DFT results

r2SCAN predicts that Sc<sub>2</sub>Mg<sub>5</sub>N (space group R-3m, No. 166) has an average volume per atom of 20 Å3/atom.
r2SCAN gives K<sub>14</sub>Mg<sub>13</sub>ZnH<sub>16</sub>F<sub>26</sub> (space group P-42m, No. 111) an average volume per atom of 13 Å3/atom.